First-principles data

Nb on Ga's site in GaAl3P4 (P-43m) (an ordered alloy) was studied in DFT-r2SCAN, where its QTAIM charge of the Nb atom with the defect in the +2 charge state equals 1.63 e, its QTAIM charge of the Nb atom with the defect in the +1 charge state equals 1.51 e and its QTAIM charge of the Nb atom with the defect in the 0 charge state equals 1.34 e.